First-principles data

crystal	case	method	remark	a_iso(³⁵Cl) [MHz]	b(³⁵Cl) (with A∥ = a + 2b) [MHz]
α-aluminum(III) oxide	Cl-H pair (Cl_O–H_i), charge +1, spin 1/2, about C1 symmetry, nucleus: Cl with 4 Al at 2.14 to 2.26 Å, part of the defect, 3.64 Å from the atom with the most spin	DD-PBE0 on HSE06 geometries	this charge is never the stable one; the isotropic part lacks core polarization	-0.43	0.09